First-principles data

At the r²SCAN level, InAlO3 (P6_3/mmc) shows a single-axis rms displacement u_rms (In, 0 K) of 0.032 Å, a single-axis rms displacement u_rms (Al, 0 K) of 0.042 Å and a single-axis rms displacement u_rms (O, 0 K) of 0.051 Å.
According to r²SCAN, Pt2Sn3 (P63/mmc) has a single-axis rms displacement u_rms (Pt, 0 K) of 0.034 Å and a single-axis rms displacement u_rms (Sn, 0 K) of 0.037 Å.
At the r²SCAN level, BaNdGaO4 (P2_12_12_1) shows a single-axis rms displacement u_rms (Ba, 0 K) of 0.037 Å, a single-axis rms displacement u_rms (Nd, 0 K) of 0.032 Å, a single-axis rms displacement u_rms (Ga, 0 K) of 0.036 Å and a single-axis rms displacement u_rms (O, 0 K) of 0.061 Å.
According to r²SCAN, L12 Zr3Al has a single-axis rms displacement u_rms (Zr, 0 K) of 0.038 Å and a single-axis rms displacement u_rms (Al, 0 K) of 0.052 Å.
At the r²SCAN level, CuMg3Sn2S8 (Imm2) shows a single-axis rms displacement u_rms (Cu, 0 K) of 0.051 Å, a single-axis rms displacement u_rms (Mg, 0 K) of 0.059 Å, a single-axis rms displacement u_rms (Sn, 0 K) of 0.039 Å and a single-axis rms displacement u_rms (S, 0 K) of 0.052 Å.
According to r²SCAN, ScGaO3 (P63cm) has a single-axis rms displacement u_rms (Sc, 0 K) of 0.040 Å, a single-axis rms displacement u_rms (Ga, 0 K) of 0.035 Å and a single-axis rms displacement u_rms (O, 0 K) of 0.052 Å.
According to r²SCAN, Ga2Si2O7 (P2_1/c) has a single-axis rms displacement u_rms (Ga, 0 K) of 0.037 Å, a single-axis rms displacement u_rms (Si, 0 K) of 0.040 Å and a single-axis rms displacement u_rms (O, 0 K) of 0.055 Å.
At the r²SCAN level, SrIrIn2 (Cmcm) shows a single-axis rms displacement u_rms (Sr, 0 K) of 0.045 Å, a single-axis rms displacement u_rms (Ir, 0 K) of 0.034 Å and a single-axis rms displacement u_rms (In, 0 K) of 0.039 Å.